DFT results

crystal, symmetry, system, method, lowest optical phonon at the zone centre (negative if imaginary) [cm⁻¹]
Mg2Y2LuIn, #164, -1.5% isotropic strain within the (0001) plane, DFT (r2SCAN), 78.64